Calculated properties

wurtzite-type Ga0.75Sc0.25N with aluminum substituted on 25% of the cation sites, 0 GPa, Ga24Sc12Al12N48 quasirandom supercell, single configuration
functional: DFT-LDA
remark: not checked against measurements
longitudinal sound speed along c at open circuit: 7.73 km/s

oxygen vacancy (V_O) close to the interface between amorphous ZrO2 and amorphous Al2O3, 0.6 Å from interface 2 in a-ZrO2, coordinated by 1 Al and 3 Zr
functional: HISS
remark: one site in one model; a metastable level in HSE06; the same calculation in HSE06 missed its lab check
transition level above valence band of amorphous ZrO2 (+1/0): 4.11 eV

reaction Al(CH3CH(CH2)CH3)(N(CH3)2)* → Al(N(CH3)2)* + CH3CH(CH2)CH3* on Al-terminated Al3Ta(110)
functional: r2SCAN+rVV10//rev-vdW-DF2
remark: this method puts whole depositions too far uphill
reaction energy (each species adsorbed separately): 0.99 eV

sp²-hybridized amorphous BN, reaction B-N + HF → B-F + H-N of one molecule with one B-N bond, one typical bond, r = 1.46 Å, θ(B–N–B) = 121°/129° to it, nearest neighbors of attacked B: 3 N, of leaving N: 3 B
functional: r2SCAN+rVV10
remark: the glass is a bond-switching model
zero-point correction to the energy of the molecule beside the bond before it reacts (relative to the free gas and the empty glass): 0.06 eV
zero-point correction to the transition-state energy (relative to the free gas and the empty glass): -0.02 eV
zero-point correction to the reaction energy (from the free gas and the empty glass): 0.16 eV

amorphous indium gallium oxide (In:Ga = 1:2 in atomic ratio) with interstitial hydrogen, number of atoms: 180, sample index: 8
functional: HSE06 (relaxed in HSE06)
remark: a learned potential made the glass; not checked against measurements; the RPA puts such levels lower in energy
transition level below conduction band (+1/-1, between each charge's most stable site, counting only the hydride at -1): -0.86 eV
transition level below conduction band (+1/-1, between each charge's most stable site): -0.42 eV

perovskite SrTiO3 with 1 Sr replaced by La and 1 Ti by Al in a supercell of 8 formula units, single SQS, relaxed to zero stress
functional: r2SCAN+rVV10
remark: not checked against measurements
energy relative to 0.875 perovskite SrTiO3 + 0.125 perovskite LaAlO3: 25.2 meV per formula unit

MgO, point defect Li_Mg, -1 charge state, excluding phonon scattering by free carriers
functional: r2SCAN + T-matrix and Boltzmann transport
remark: this method missed its lab check on dopants that give free carriers; the defect's scattering is probably a little low
threshold defect concentration (lowering the lattice thermal conductivity at 300 K by 10%): 1.2e+20 cm⁻³

Ru2Al3 (I4/mmm), r2SCAN structure
functional: HSE06 hybrid DFT
product ρλ of resistivity and mean free path (constant mean free path, along a): 14.0 ×10⁻¹⁶ Ω m²
product ρλ of resistivity and mean free path (constant mean free path, along c): 31.9 ×10⁻¹⁶ Ω m²
product ρλ of resistivity and mean free path (constant mean free path, from the conductivity's mean over directions): 17.2 ×10⁻¹⁶ Ω m²

gas-phase reaction ReO3(OiPr) → ReO3(OH) + propene
functional: transition-state theory on CCSD(T)//PBE0-D3(BJ)
remark: not checked against measurements
log10 of the high-pressure rate constant in s⁻¹ (200 °C): -7.4
log10 of the high-pressure rate constant in s⁻¹ (300 °C): -3.6
log10 of the high-pressure rate constant in s⁻¹ (400 °C): -1.0

clean (001) surface of GaAs in the c(4×4)β structure, reaction Al(CH3)3(g) → Al(CH3)2* + CH3* (dissociative adsorption) at the two atoms of one dimer (bare As and bare As), middle dimer of the dimer group, 1.28 nm² slab cell
functional: HSE06-D3(BJ)//r2SCAN+rVV10
remark: r2SCAN+rVV10 missed its lab check on barriers
activation barrier (from the adsorbed state): 1.41 eV
transition-state energy (relative to the separated reactants): 0.58 eV
reverse barrier: 1.99 eV
overall barrier (largest rise from any state to a later one): 1.41 eV

Ru adatom on a free-standing 1T-TiS2 monolayer containing a single top-layer S vacancy
functional: HSE06+rVV10 on r2SCAN+rVV10 geometries
remark: the same calculation in r2SCAN+rVV10 missed its lab check
energy relative to the free atom (at the transition state for passing through): -2.83 eV
energy relative to an adatom on the pristine sheet (at the transition state for passing through): 1.68 eV

isolated system of one neutral tantalum atom and one neutral tungsten atom, lowest-energy state found, with respect to the isolated atoms
functional: scalar-relativistic PBE0
remark: not checked against measurements; lacks spin-orbit coupling, which matters here
interaction energy (1.1 Å apart): 153.1 eV
interaction energy (1.2 Å apart): 90.61 eV
interaction energy (1.3 Å apart): 52.58 eV
interaction energy (1.4 Å apart): 29.28 eV
interaction energy (1.5 Å apart): 15.15 eV
interaction energy (1.6 Å apart): 6.824 eV

(2×1) Si(100) with Cl on every dimer atom, one each, etch step (*Si)2(*SiCl)SiCl + HCl(g) → (*Si)2SiCl2 + *SiHCl (HCl breaking the Si-Si dimer bond), 1.18 nm² supercell
functional: transition-state theory on HSE06-D3(BJ)//r2SCAN+rVV10
remark: r2SCAN+rVV10 missed its lab check on barriers; a lower path may exist
log10 of the rate of crossing the barrier in s⁻¹ (from the gas at 1 Torr, per free site, 25 °C): -25.1
log10 of the rate of crossing the barrier in s⁻¹ (from the gas at 1 Torr, per free site, 250 °C): -13.2
log10 of the rate of crossing the barrier in s⁻¹ (from the gas at 1 Torr, per free site, 600 °C): -6.8
log10 of the rate constant of crossing the barrier in s⁻¹ (from the adsorbed state, 25 °C): -19.2
log10 of the rate constant of crossing the barrier in s⁻¹ (from the adsorbed state, 250 °C): -6.5

conversion of surface-bound Zn(C2H5) and MoO2F2 into surface-bound Zn(C2H5)F and MoO2F on Mo(110)
functional: RPBE//rev-vdW-DF2
remark: this method puts whole depositions too far uphill
reaction energy (each species adsorbed separately): 0.75 eV

the gas-phase reaction Si(CH3)3(N(CH3)2) + SiF(OH)(OSiH3)2 → Si(CH3)3(OSiF(OSiH3)2) + HN(CH3)2, second reactant: a molecular model of a silanol beside a fluoride; surface modeled: silica
functional: r2SCAN-D4//ωB97X-D3(BJ)
remark: not checked against measurements
activation enthalpy at 298 K (from separated reactants, singlet path): 14.1 kJ/mol

SnF4 surface with (001) orientation, ligand transfer F* + Al(CH3)3 → CH3* + AlF(CH3)2, which hands CH3 to a top Sn atom (originally bonded to 6 F), 1.65 nm² supercell
functional: rev-vdW-DF2//r2SCAN+rVV10
remark: r2SCAN+rVV10 missed its lab check on barriers; a higher saddle may lie on the way; a lower path may exist; its electronic state is in doubt
activation barrier (from the adsorbed state): 0.44 eV

organosilicate glass (SiCOH) with CH2 as a quarter of its bridges (modelled as Si32C16O48H32), reaction Si-C + H2 → Si-H + H-C of one molecule with one Si-C bond, at one 1.88 Å bond picked as typical, with the attacked Si bonded to 2 O and 2 C, and the leaving C to 2 H and 2 Si at angles of 107°, 108° and 118° to the bond
functional: r2SCAN+rVV10
remark: not checked against measurements; the glass is a bond-switching model
energy of the molecule beside the bond before it reacts (relative to the free gas and the empty glass): -0.11 eV

amorphous In2O3, 11 O atoms (those within 4 Å of the defect) at an O vacancy holding one H (charge +1; as H on metal; the missing O was bonded to 3 In; nearest metals In at 2.0 Å, In at 2.2 Å, In at 2.5 Å, In at 3.2 Å and In at 3.7 Å)
functional: r2SCAN meta-GGA
remark: not checked against measurements; a learned potential made the glass; without the cell's charged background, about 0.2 eV higher per unit of positive charge
mean initial-state O 1s binding-energy shift (relative to the same atoms without the defect): 0.03 eV

bare (100) face of TiN, RuO4 adsorbed on a full inhibitor layer of ethanethiol (bound by EtSH → C2H5S* + ½ H2; 5.0 per nm²), lateral cell area 1.78 nm², under 10 Pa of gas
functional: transition-state theory on rev-vdW-DF2//r2SCAN+rVV10
remark: not checked against measurements; the adsorbed precursor is ionized, so this holds only at about one per cell; with estimated vibrations
log10 of the equilibrium fractional coverage by the intact molecule, ignoring reactions (250 °C): -6.7

wurtzite ZnO with Ca on 33.3% of the cation sites, stress-free, one quasi-random Zn32Ca16O48 cell
functional: HSE06 hybrid DFT
remark: not checked against measurements
longitudinal sound speed along c at open circuit: 5.86 km/s

Si-Si scission by HF(aq) (Si model cluster: SiH2(OH)-SiH2SiH3), 3 additional explicit water molecules, 1 M etchant, associative mechanism
functional: ωB97M-V/SMD//B3LYP-D4
remark: this method missed its lab check; in ωB97M-V/SMD it lies below a neighboring minimum, so is no barrier from that side
Gibbs energy of the third transition state relative to the separated reactants (H transfer, 25 °C): 54.3 kJ/mol

I_S defect in a free-standing 2H-WS2 monolayer
functional: rev-vdW-DF2
remark: such values missed their lab check
transition level above valence band (+1/0): 1.11 eV
transition level below conduction band (+1/0): 0.75 eV
transition level relative to the vacuum level (+1/0): -4.82 eV
transition level above valence band (0/-1): 2.06 eV
transition level below conduction band (0/-1): -0.20 eV
transition level relative to the vacuum level (0/-1): -3.87 eV

(010) surface of α-MoO3 with 7.0 HF per nm² adsorbed on the clean surface, removal of one surface atom as H2O(g), 1.29 nm² supercell
functional: rev-vdW-DF2//r2SCAN+rVV10
remark: not checked against measurements; a rebuilt layer, which a real surface needn't reach; an upper bound; the slab may be too thin
removal energy (at the easiest site found, with any ligands taken from the surface): 0.73 eV

fluorine substituting for oxygen in amorphous indium zinc oxide with In:Zn = 1:1, 4-fold O site, pre-defect In–O distances 2.10/2.14/2.17/2.18 Å
functional: r2SCAN meta-GGA
remark: a learned potential made the glass; not checked against measurements; one site in one model; in a larger cell the conduction band may take its electrons
transition level below conduction band (+1/-1): -1.39 eV